Computed values

At the HSE06, on the structure from r²SCAN level, TlC₂O₂ [C2/m] shows an optical dielectric constant ε∞ calculated with HSE06 of 3.08.
At the r²SCAN+rVV10 level, ClF [P2₁/c] shows a mass density of 2.55 g/cc, an energy relative to competing phases of 65 meV/atom and a crystal binding energy relative to isolated atoms of 1.59 eV atom⁻¹.
According to r²SCAN, low-temperature LaIr₂Si₂ has a ρ(300 K) for 8 nm × 8 nm wire from r2SCAN of 17.2 micro-ohm cm.
According to r²SCAN, UZrC₂ [R-3m] has a cell volume per atom of 14.3 Å^3/atom.